NiPtF6 (space group R-3, no. 148) | PET-OMat-S (machine-learned potential) (remark: doubtful: the cell and its end members may not have kept one structure) | energy of mixing ΔE_mix (reference states: PtF3 and NiF3, both in space group R-3c) -285.4 meV per atom